r²SCAN predicts that the complex formed by sulfur at a substitutional site and an interstitial chlorine atom in diamond cubic silicon [Fd-3m] (most stable configuration of each charge state) has a lowest principal value of the force dipole tensor at defect charge q = 0 (positive when it dilates the crystal) of 4.7 eV, an intermediate eigenvalue of the elastic dipole tensor in charge state 0 (positive for lattice expansion) of 8.8 eV and a highest principal component of the elastic dipole tensor, P_max (charge state 0, positive for expansion of the host) of 24.9 eV.

DD-r2SCAN predicts that the complex formed by a magnesium-for-gallium substitution and a manganese-for-gallium substitution in wurtzite gallium(III) nitride (most stable configuration of each charge state) (remark: not checked against measurements) has an algebraically smallest eigenvalue of Pij, the elastic dipole tensor, in the -1 charge state with EF at the valence-band edge (positive if the crystal expands) of 2.8 eV, a middle principal elastic dipole moment at charge -1, Fermi level at VBM (sign convention: positive expands the crystal) of 7.3 eV and a highest principal component of the elastic dipole tensor, P_max (charge state -1, Fermi level at the valence band maximum, positive for expansion of the host) of 8.2 eV.

r²SCAN gives the complex formed by a chlorine-for-oxygen substitution and an aluminum vacancy in α-aluminum oxide (most stable configuration of each charge state) (remark: not checked against measurements) an algebraically smallest eigenvalue of Pij, the elastic dipole tensor, in the -2 charge state with EF at the valence-band edge (positive if the crystal expands) of 8.2 eV, a middle principal elastic dipole moment at charge -2, Fermi level at VBM (sign convention: positive expands the crystal) of 17.3 eV and a highest principal component of the elastic dipole tensor, P_max (charge state -2, Fermi level at the valence band maximum, positive for expansion of the host) of 28.5 eV.

HSE predicts that a vacancy of Si next to interstitial F in 4H-SiC [P63mc] (in its lowest form at each charge) (remark: not checked against measurements) has an algebraically smallest eigenvalue of Pij, the elastic dipole tensor, in the -2 charge state with EF at the valence-band edge (positive if the crystal expands) of 8.1 eV, a middle principal elastic dipole moment at charge -2, Fermi level at VBM (sign convention: positive expands the crystal) of 10.7 eV and a highest principal component of the elastic dipole tensor, P_max (charge state -2, Fermi level at the valence band maximum, positive for expansion of the host) of 20.1 eV.

r²SCAN predicts that the complex formed by a chlorine-for-oxygen substitution and a gallium-for-zirconium substitution in monoclinic zirconium dioxide (most stable configuration of each charge state) (remark: not checked against measurements) has a lowest principal value of the force dipole tensor at defect charge q = 0 (positive when it dilates the crystal) of -2.5 eV, an intermediate eigenvalue of the elastic dipole tensor in charge state 0 (positive for lattice expansion) of 9.8 eV and a highest principal component of the elastic dipole tensor, P_max (charge state 0, positive for expansion of the host) of 14.6 eV.

r²SCAN predicts that the complex formed by a calcium-for-aluminum substitution and a zinc-for-aluminum substitution in 2H-aluminum nitride (most stable configuration of each charge state) (remark: the spin is unsure; not checked against measurements) has an algebraically smallest eigenvalue of Pij, the elastic dipole tensor, in the +1 charge state with EF at the valence-band edge (positive if the crystal expands) of 18.2 eV, a middle principal elastic dipole moment at charge +1, Fermi level at VBM (sign convention: positive expands the crystal) of 20.1 eV and a highest principal component of the elastic dipole tensor, P_max (charge state +1, Fermi level at the valence band maximum, positive for expansion of the host) of 22.0 eV.

DD-r2SCAN predicts that the complex formed by a silicon-for-yttrium substitution and a silicon-for-yttrium substitution in C-type yttria (most stable configuration of each charge state) (remark: not checked against measurements) has an algebraically smallest eigenvalue of Pij, the elastic dipole tensor, in the +2 charge state with EF at the valence-band edge (positive if the crystal expands) of -33.6 eV, a middle principal elastic dipole moment at charge +2, Fermi level at VBM (sign convention: positive expands the crystal) of -27.0 eV and a highest principal component of the elastic dipole tensor, P_max (charge state +2, Fermi level at the valence band maximum, positive for expansion of the host) of -16.6 eV.

HSE predicts that an osmium-for-gallium substitution in zinc blende gallium(III) arsenide [F-43m] (most stable configuration of each charge state) has a lowest principal value of the force dipole tensor at defect charge q = 0 (positive when it dilates the crystal) of -3.3 eV, an intermediate eigenvalue of the elastic dipole tensor in charge state 0 (positive for lattice expansion) of -3.1 eV and a highest principal component of the elastic dipole tensor, P_max (charge state 0, positive for expansion of the host) of 2.5 eV.

GGA-PBEsol gives an interstitial nitrogen atom in bromellite (beryllia) (in the lowest-energy configuration along its migration path) (remark: not checked against measurements) an algebraically smallest eigenvalue of Pij, the elastic dipole tensor, in the -3 charge state with EF at the valence-band edge (positive if the crystal expands) of 20.3 eV, a middle principal elastic dipole moment at charge -3, Fermi level at VBM (sign convention: positive expands the crystal) of 33.5 eV and a highest principal component of the elastic dipole tensor, P_max (charge state -3, Fermi level at the valence band maximum, positive for expansion of the host) of 40.6 eV.

r²SCAN gives the complex formed by an aluminum-for-hafnium substitution and a tantalum-for-hafnium substitution in o-hafnia [Pca2₁] (most stable configuration of each charge state) (remark: the supercell may bias an open shell's anisotropy; not checked against measurements) an algebraically smallest eigenvalue of Pij, the elastic dipole tensor, in the -1 charge state with EF at the valence-band edge (positive if the crystal expands) of -9.4 eV, a middle principal elastic dipole moment at charge -1, Fermi level at VBM (sign convention: positive expands the crystal) of -7.0 eV and a highest principal component of the elastic dipole tensor, P_max (charge state -1, Fermi level at the valence band maximum, positive for expansion of the host) of 2.6 eV.

r²SCAN gives N on O's site next to Ti on Hf's site in HfZrO4 [Pc] (an ordered alloy, in its lowest form at each charge) (remark: not checked against measurements) an algebraically smallest eigenvalue of Pij, the elastic dipole tensor, in the -1 charge state with EF at the valence-band edge (positive if the crystal expands) of -4.2 eV, a middle principal elastic dipole moment at charge -1, Fermi level at VBM (sign convention: positive expands the crystal) of -1.8 eV and a highest principal component of the elastic dipole tensor, P_max (charge state -1, Fermi level at the valence band maximum, positive for expansion of the host) of 1.5 eV.

HSE gives the complex formed by a nitrogen-for-oxygen substitution and an yttrium-for-germanium substitution in alpha-quartz germania [P3₁21] (most stable configuration of each charge state) (remark: the supercell may bias an open shell's anisotropy; not checked against measurements) a lowest principal value of the force dipole tensor at defect charge q = 0 (positive when it dilates the crystal) of -0.6 eV, an intermediate eigenvalue of the elastic dipole tensor in charge state 0 (positive for lattice expansion) of 4.7 eV and a highest principal component of the elastic dipole tensor, P_max (charge state 0, positive for expansion of the host) of 12.5 eV.

HSE gives Zr on Ga's site next to interstitial O in β-Ga2O3 [C2/m] (in its lowest form at each charge) (remark: not checked against measurements) an algebraically smallest eigenvalue of Pij, the elastic dipole tensor, in the +1 charge state with EF at the valence-band edge (positive if the crystal expands) of 14.3 eV, a middle principal elastic dipole moment at charge +1, Fermi level at VBM (sign convention: positive expands the crystal) of 17.9 eV and a highest principal component of the elastic dipole tensor, P_max (charge state +1, Fermi level at the valence band maximum, positive for expansion of the host) of 20.6 eV.

r²SCAN gives a cadmium-for-zinc substitution in wurtzite zinc(II) oxide [P6₃mc] (most stable configuration of each charge state) (remark: not checked against measurements) a lowest principal value of the force dipole tensor at defect charge q = 0 (positive when it dilates the crystal) of 6.7 eV, an intermediate eigenvalue of the elastic dipole tensor in charge state 0 (positive for lattice expansion) of 7.2 eV and a highest principal component of the elastic dipole tensor, P_max (charge state 0, positive for expansion of the host) of 7.2 eV.